Q: What does scalar-relativistic PBE0 give for the C–Pd pair (neutral atoms, isolated) (lowest electronic state found, relative to the separate atoms) (remark: not checked against measurements)?
A: The two-body interaction energy at 0.15 Å separation is 9086.3 eV, the two-body interaction energy at 0.2 Å separation is 5359.1 eV, the two-body interaction energy at 0.25 Å separation is 3377.1 eV, the two-body interaction energy at 0.3 Å separation is 2209.9 eV, the two-body interaction energy at 0.35 Å separation is 1501.1 eV and the two-body interaction energy at 0.4 Å separation is 1057.8 eV.

Q: What does scalar-relativistic r²SCAN give for the Cu–Xe pair (neutral atoms, isolated) (lowest electronic state found, relative to the separate atoms) (remark: not checked against measurements)?
A: The two-body interaction energy at 0.3 Å separation is 9463.1 eV, the two-body interaction energy at 0.35 Å separation is 6363.5 eV, the two-body interaction energy at 0.4 Å separation is 4477.0 eV, the two-body interaction energy at 0.45 Å separation is 3168.3 eV, the two-body interaction energy at 0.5 Å separation is 2262.0 eV and the two-body interaction energy at 0.6 Å separation is 1240.4 eV.

Q: What does scalar-relativistic ωB97M-V give for the Zr–Re pair (neutral atoms, isolated) (lowest electronic state found, relative to the separate atoms) (remark: not checked against measurements; lacks spin-orbit coupling, which matters here)?
A: The two-body interaction energy at 1.8 Å separation is -0.154 eV and the two-body interaction energy at 2 Å separation is -2.077 eV.

Q: What does scalar-relativistic MP2 give for the Mo–W pair (neutral atoms, isolated) (lowest electronic state found, relative to the separate atoms) (remark: not checked against measurements; lacks spin-orbit coupling, which matters here; less sure, as one determinant describes the pair poorly; far from CCSD(T), as second order isn't enough)?
A: The two-body interaction energy at 1.4 Å separation is 18.69 eV and the two-body interaction energy at 1.5 Å separation is 6.714 eV.

Task: estimate the scalar-relativistic MP2 result for the Ti–Pt pair (neutral atoms, isolated) (lowest electronic state found, relative to the separate atoms) (remark: not checked against measurements).
Answer: two-body interaction energy at 0.8 Å separation 396.8 eV and two-body interaction energy at 0.9 Å separation 233.0 eV

Task: estimate the scalar-relativistic CCSD(T) result for the K–Sn pair (neutral atoms, isolated) (lowest electronic state found, relative to the separate atoms) (remark: not checked against measurements).
Answer: two-body interaction energy at 1.3 Å separation 52.92 eV, two-body interaction energy at 1.4 Å separation 36.85 eV, two-body interaction energy at 1.5 Å separation 25.75 eV, two-body interaction energy at 1.6 Å separation 18.10 eV, two-body interaction energy at 1.8 Å separation 9.138 eV and two-body interaction energy at 2 Å separation 4.678 eV

Task: estimate the scalar-relativistic Hartree-Fock result for an isolated pair of neutral Cs and Os atoms (lowest electronic state found, relative to the separate atoms) (remark: not checked against measurements).
Answer: two-body interaction energy at 0.9 Å separation 532.8 eV, two-body interaction energy at 1 Å separation 341.1 eV and two-body interaction energy at 1.1 Å separation 220.2 eV

Q: What does scalar-relativistic Hartree-Fock give for the H–K pair (neutral atoms, isolated) (lowest electronic state found, relative to the separate atoms) (remark: not checked against measurements)?
A: The two-body interaction energy at 0.6 Å separation is 44.03 eV, the two-body interaction energy at 0.7 Å separation is 27.82 eV, the two-body interaction energy at 0.8 Å separation is 18.79 eV, the two-body interaction energy at 0.9 Å separation is 13.53 eV, the two-body interaction energy at 1 Å separation is 10.04 eV and the two-body interaction energy at 1.1 Å separation is 7.498 eV.

Q: What does scalar-relativistic MP2 give for the Mn–Pb pair (neutral atoms, isolated) (lowest electronic state found, relative to the separate atoms) (remark: not checked against measurements; lacks spin-orbit coupling, which matters here)?
A: The two-body interaction energy at 1.6 Å separation is 17.43 eV, the two-body interaction energy at 1.8 Å separation is 7.487 eV, the two-body interaction energy at 2 Å separation is 2.764 eV, the two-body interaction energy at 2.2 Å separation is 0.547 eV and the two-body interaction energy at 2.4 Å separation is -0.433 eV.

Task: estimate the scalar-relativistic CCSD(T) result for the Cr–Rb pair (neutral atoms, isolated) (lowest electronic state found, relative to the separate atoms) (remark: not checked against measurements).
Answer: two-body interaction energy at 1.5 Å separation 16.92 eV, two-body interaction energy at 1.6 Å separation 11.53 eV, two-body interaction energy at 1.8 Å separation 5.429 eV and two-body interaction energy at 2 Å separation 2.569 eV

Q: What does scalar-relativistic CCSD(T) give for the Ne–Cl pair (neutral atoms, isolated) (lowest electronic state found, relative to the separate atoms) (remark: not checked against measurements; less sure, as one determinant describes the pair poorly)?
A: The two-body interaction energy at 0.35 Å separation is 1117.3 eV.

Q: What does scalar-relativistic LDA give for the Cs–Hg pair (neutral atoms, isolated) (lowest electronic state found, relative to the separate atoms) (remark: not checked against measurements)?
A: The two-body interaction energy at 0.4 Å separation is 9197.6 eV, the two-body interaction energy at 0.45 Å separation is 6449.0 eV, the two-body interaction energy at 0.5 Å separation is 4679.4 eV, the two-body interaction energy at 0.6 Å separation is 2615.7 eV, the two-body interaction energy at 0.7 Å separation is 1516.7 eV and the two-body interaction energy at 0.8 Å separation is 923.5 eV.

Task: estimate the scalar-relativistic MP2 result for an isolated pair of neutral Ca atoms (lowest electronic state found, relative to the separate atoms) (remark: not checked against measurements).
Answer: two-body interaction energy at 0.6 Å separation 537.2 eV, two-body interaction energy at 0.7 Å separation 337.8 eV, two-body interaction energy at 0.8 Å separation 209.8 eV, two-body interaction energy at 0.9 Å separation 134.0 eV, two-body interaction energy at 1 Å separation 92.53 eV and two-body interaction energy at 1.1 Å separation 66.76 eV

Q: What does scalar-relativistic ωB97M-V give for the Ar–Fe pair (neutral atoms, isolated) (lowest electronic state found, relative to the separate atoms) (remark: not checked against measurements)?
A: The two-body interaction energy at 3 Å separation is 0.151 eV.

Q: What does scalar-relativistic Hartree-Fock give for the Mn–Ga pair (neutral atoms, isolated) (lowest electronic state found, relative to the separate atoms) (remark: not checked against measurements)?
A: The two-body interaction energy at 0.6 Å separation is 666.0 eV, the two-body interaction energy at 0.7 Å separation is 394.2 eV, the two-body interaction energy at 0.8 Å separation is 248.3 eV, the two-body interaction energy at 0.9 Å separation is 160.2 eV, the two-body interaction energy at 1 Å separation is 103.1 eV and the two-body interaction energy at 1.1 Å separation is 67.95 eV.

Task: estimate the scalar-relativistic r²SCAN result for the C–N pair (neutral atoms, isolated) (lowest electronic state found, relative to the separate atoms) (remark: not checked against measurements).
Answer: two-body interaction energy at 0.25 Å separation 660.4 eV, two-body interaction energy at 0.3 Å separation 444.2 eV, two-body interaction energy at 0.35 Å separation 314.8 eV, two-body interaction energy at 0.4 Å separation 232.7 eV, two-body interaction energy at 0.45 Å separation 175.2 eV and two-body interaction energy at 0.5 Å separation 130.0 eV

Task: estimate the scalar-relativistic ωB97M-V result for the He–Tc pair (neutral atoms, isolated) (lowest electronic state found, relative to the separate atoms) (remark: not checked against measurements).
Answer: two-body interaction energy at 0.3 Å separation 776.8 eV, two-body interaction energy at 0.35 Å separation 549.9 eV, two-body interaction energy at 0.4 Å separation 393.8 eV, two-body interaction energy at 0.45 Å separation 285.3 eV, two-body interaction energy at 0.5 Å separation 209.4 eV and two-body interaction energy at 0.6 Å separation 117.8 eV

Q: What does scalar-relativistic ωB97M-V give for the Se–Cd pair (neutral atoms, isolated) (lowest electronic state found, relative to the separate atoms) (remark: not checked against measurements)?
A: The two-body interaction energy at 2.2 Å separation is -0.615 eV and the two-body interaction energy at 2.4 Å separation is -0.783 eV.

Q: What does scalar-relativistic PBE0 give for the K–Pd pair (neutral atoms, isolated) (lowest electronic state found, relative to the separate atoms) (remark: not checked against measurements)?
A: The two-body interaction energy at 0.6 Å separation is 897.5 eV, the two-body interaction energy at 0.7 Å separation is 530.6 eV, the two-body interaction energy at 0.8 Å separation is 310.2 eV, the two-body interaction energy at 0.9 Å separation is 186.5 eV, the two-body interaction energy at 1 Å separation is 115.8 eV and the two-body interaction energy at 1.1 Å separation is 73.62 eV.

Task: estimate the scalar-relativistic ωB97M-V result for the Ni–Os pair (neutral atoms, isolated) (lowest electronic state found, relative to the separate atoms) (remark: not checked against measurements; lacks spin-orbit coupling, which matters here).
Answer: two-body interaction energy at 1 Å separation 141.6 eV, two-body interaction energy at 1.1 Å separation 84.70 eV, two-body interaction energy at 1.2 Å separation 50.78 eV, two-body interaction energy at 1.3 Å separation 30.40 eV, two-body interaction energy at 1.4 Å separation 18.07 eV and two-body interaction energy at 1.5 Å separation 10.57 eV

Q: What does scalar-relativistic r²SCAN give for the S–V pair (neutral atoms, isolated) (lowest electronic state found, relative to the separate atoms) (remark: not checked against measurements; r2SCAN's free V atom has a configuration that isn't the lowest in CCSD(T))?
A: The two-body interaction energy at 1.4 Å separation is 8.140 eV, the two-body interaction energy at 1.5 Å separation is 3.106 eV, the two-body interaction energy at 1.6 Å separation is -0.248 eV and the two-body interaction energy at 1.8 Å separation is -3.680 eV.

Task: estimate the scalar-relativistic MP2 result for the Cd–Te pair (neutral atoms, isolated) (lowest electronic state found, relative to the separate atoms) (remark: not checked against measurements).
Answer: two-body interaction energy at 2.6 Å separation -0.653 eV

Task: estimate the scalar-relativistic r²SCAN result for the Cl–Hg pair (neutral atoms, isolated) (lowest electronic state found, relative to the separate atoms) (remark: not checked against measurements).
Answer: two-body interaction energy at 2.2 Å separation -1.064 eV

Task: estimate the scalar-relativistic LDA result for the W–Os pair (neutral atoms, isolated) (lowest electronic state found, relative to the separate atoms) (remark: not checked against measurements).
Answer: two-body interaction energy at 0.45 Å separation 7400.0 eV, two-body interaction energy at 0.5 Å separation 5200.1 eV, two-body interaction energy at 0.6 Å separation 2618.9 eV, two-body interaction energy at 0.7 Å separation 1416.2 eV, two-body interaction energy at 0.8 Å separation 799.2 eV and two-body interaction energy at 0.9 Å separation 461.8 eV

Q: What does scalar-relativistic Hartree-Fock give for the Mn–Y pair (neutral atoms, isolated) (lowest electronic state found, relative to the separate atoms) (remark: not checked against measurements)?
A: The two-body interaction energy at 0.6 Å separation is 913.0 eV, the two-body interaction energy at 0.7 Å separation is 535.9 eV, the two-body interaction energy at 0.8 Å separation is 309.0 eV, the two-body interaction energy at 0.9 Å separation is 183.0 eV, the two-body interaction energy at 1 Å separation is 112.8 eV and the two-body interaction energy at 1.1 Å separation is 72.52 eV.

Task: estimate the scalar-relativistic MP2 result for the He–Y pair (neutral atoms, isolated) (lowest electronic state found, relative to the separate atoms) (remark: not checked against measurements).
Answer: two-body interaction energy at 0.07 Å separation 9327.8 eV, two-body interaction energy at 0.1 Å separation 5462.4 eV, two-body interaction energy at 0.125 Å separation 3793.2 eV, two-body interaction energy at 0.15 Å separation 2751.1 eV, two-body interaction energy at 0.2 Å separation 1591.5 eV and two-body interaction energy at 0.25 Å separation 1020.3 eV

Task: estimate the scalar-relativistic CCSD(T) result for an isolated pair of neutral Be and Pd atoms (lowest electronic state found, relative to the separate atoms) (remark: not checked against measurements).
Answer: two-body interaction energy at 0.9 Å separation 49.04 eV, two-body interaction energy at 1 Å separation 28.50 eV, two-body interaction energy at 1.1 Å separation 16.25 eV, two-body interaction energy at 1.2 Å separation 8.852 eV, two-body interaction energy at 1.3 Å separation 4.311 eV and two-body interaction energy at 1.4 Å separation 1.492 eV

Q: What does scalar-relativistic MP2 give for the P–Pb pair (neutral atoms, isolated) (lowest electronic state found, relative to the separate atoms) (remark: not checked against measurements)?
A: The two-body interaction energy at 0.5 Å separation is 1796.1 eV, the two-body interaction energy at 0.6 Å separation is 1021.0 eV, the two-body interaction energy at 0.7 Å separation is 616.4 eV, the two-body interaction energy at 0.8 Å separation is 375.9 eV and the two-body interaction energy at 0.9 Å separation is 232.2 eV.

Task: estimate the scalar-relativistic MP2 result for an isolated pair of neutral La and Hg atoms (lowest electronic state found, relative to the separate atoms) (remark: not checked against measurements).
Answer: two-body interaction energy at 2.8 Å separation -0.046 eV and two-body interaction energy at 3 Å separation -0.149 eV

Task: estimate the scalar-relativistic Hartree-Fock result for an isolated pair of neutral Ru and Xe atoms (lowest electronic state found, relative to the separate atoms) (remark: not checked against measurements).
Answer: two-body interaction energy at 1.4 Å separation 56.45 eV, two-body interaction energy at 1.5 Å separation 38.55 eV, two-body interaction energy at 1.6 Å separation 26.47 eV, two-body interaction energy at 1.8 Å separation 12.90 eV, two-body interaction energy at 2 Å separation 6.752 eV and two-body interaction energy at 2.2 Å separation 3.622 eV

Q: What does scalar-relativistic CCSD(T) give for an isolated pair of neutral B and In atoms (lowest electronic state found, relative to the separate atoms) (remark: not checked against measurements)?
A: The two-body interaction energy at 0.9 Å separation is 69.22 eV, the two-body interaction energy at 1 Å separation is 44.79 eV, the two-body interaction energy at 1.1 Å separation is 29.55 eV, the two-body interaction energy at 1.2 Å separation is 19.55 eV, the two-body interaction energy at 1.3 Å separation is 12.70 eV and the two-body interaction energy at 1.4 Å separation is 7.988 eV.

Task: estimate the scalar-relativistic Hartree-Fock result for an isolated pair of neutral S and Cu atoms (lowest electronic state found, relative to the separate atoms) (remark: not checked against measurements).
Answer: two-body interaction energy at 0.2 Å separation 8814.2 eV, two-body interaction energy at 0.25 Å separation 5507.0 eV, two-body interaction energy at 0.3 Å separation 3590.8 eV, two-body interaction energy at 0.35 Å separation 2406.5 eV, two-body interaction energy at 0.4 Å separation 1669.7 eV and two-body interaction energy at 0.45 Å separation 1201.6 eV